HgCdMgTe₃ (space group Cm, No. 8)
functional: DFT-LDA
directionally averaged hole effective mass (harmonic mean): 0.160 m_e

CdRhIrTi (space group F4̄3m, No. 216)
functional: vdW-DF3-opt2
DOS near EF (about ±0.2 eV): 0.266 states/eV per atom
mean Fermi velocity ⟨vF⟩: 3.697 10⁵ m/s

Co₃Ti₂Sc (space group P4/mmm, No. 123)
functional: r²SCAN
DOS near EF (about ±0.4 eV): 0.902 states/eV per atom

PdFeSc₂ (space group P4/mmm, No. 123)
functional: MACE-MPA-0 (machine-learned potential)
C44: 44.83 GPa
ν (Hill average): 0.314
aggregate compressional wave velocity VP: 5.274 km s⁻¹
isotropic aggregate VS: 2.746 km s⁻¹
Debye temperature from elastic constants: 359.2 K

Sr₃Ba₃SSe₃Te₂ (space group Cm, No. 8)
functional: r²SCAN+SOC
ΔEf: -2.26 eV atom⁻¹

Hf2TiRh9 (space group P-3m1)
functional: optB86b-vdW
remark: doubtful: it includes the strain energy of another functional's geometry
ΔEf: -0.71 eV atom⁻¹

InGeAlTe₃ (space group P3m1, No. 156)
functional: LAK
remark: doubtful: it relaxed to a cell whose proportions differ from the given one's by over 8%
DOS near EF (about ±0.2 eV): 0.108 states/eV per atom

Sr2Ti2SnO8 (space group C2/m)
functional: Hartree-Fock
cell volume per atom: 14.1 A^3/atom